Computed values

Mo1 Nb2 Se8 W1 (Pm, No. 6) by PET-MAD-S 1.6 (machine-learned potential) (remark: doubtful: it includes the strain energy of another functional's geometry) => alloy formation enthalpy from the R3m parent compounds NbMoSe$_4$ and NbWSe$_4$ -0.618 meV atom⁻¹